DFT results

OsO2 in P42/mnm (+5.4% shear strain between [110] and [001]) was studied in DFT (PBEsol) (remark: doubtful: the average over energy may be far from the value at the Fermi level itself, and can even change the other way), where its mean density of states in a window of roughly ±0.2 eV centred on EF equals 0.518 states/eV per atom.